Calculated properties

GGA-PBEsol predicts that Ba4Al2O7 (P63/mmc) has a V/N of 19.4 Å3/atom. G0W0 from r²SCAN gives ZnGaAl2 (#123) a G0W0 electron lifetime at 2 eV of 13.4 fs, a G₀W₀ IMFP for 2 eV electrons of 22.6 nm, a G₀W₀ IMFP for 5 eV electrons of 4.7 nm, a τh at 2 eV (G₀W₀) of 12.4 fs and a hole IMFP at 2 eV (G0W0) of 17.8 nm. r2SCAN meta-GGA predicts that LuBO3 (C2/c) has a shear modulus of 57 GPa and an elastic modulus of 149 GPa. r2SCAN meta-GGA predicts that the (101) face of YSc2Zr2N5 (#12) has a surface energy γ of 1.43 J m⁻². HSE06 hybrid DFT predicts that AgIn5S8 (F-43m) has a calculated minimum direct band gap of 1.01 eV. AMSET without the carriers' screening of phonons (r²SCAN's bands fitted to HSE06's, with spin-orbit coupling) predicts that LaNiBi (#216) (temperature: 900, bands: hse06, carriers: electrons, doping: 19) has a μe (AMSET, 900 K) of 76 cm2/V·s, a μe (AMSET, 900 K, second-best axis) of 76 cm2/V·s, a relative contribution of polar optical phonons to electron scattering in the pure crystal at 900 K of 90 %, an electron POP scattering rate at 900 K (undoped crystal) of 37.0 per ps, an electron mobility at n = 10¹⁹ cm⁻³ and 900 K (AMSET) of 71 cm2/V·s and an AMSET n-type conductivity at 900 K for n = 10¹⁹ cm⁻³ of 375 S/cm. r2SCAN meta-GGA predicts that ZrSiS (P4/nmm) has a ρ(300 K) for 8 nm × 8 nm wire from r2SCAN of 58.1 μΩ-cm. r2SCAN meta-GGA gives Sc3TiN4 (#221) a ΔHf of -2.10 eV atom⁻¹. r2SCAN meta-GGA gives the (001) face of Na2BaO (#129) a surface energy γ of 0.17 J m⁻². an independent-particle absorption spectrum (r²SCAN, shifted to G0W0's gap) gives Zr8O15 (#1) a calculated optical absorption edge minus bandgap of 0.11 eV, a birefringence at a wavelength of 230 nm of 0.312 and a refractive index at 230 nm of 2.52. phonons alone in PBEsol, with the spins held in order, at 300 K predicts that Fe4Pd3Au (I4/mmm) has a resistivity due to electron-phonon scattering at 300 K of 3.39 μΩ-cm and an electronic mean free path ℓ (300 K, phonon scattering only) of 51.0 nm. r2SCAN meta-GGA gives CrB-type YCo a bulk modulus of 70 GPa.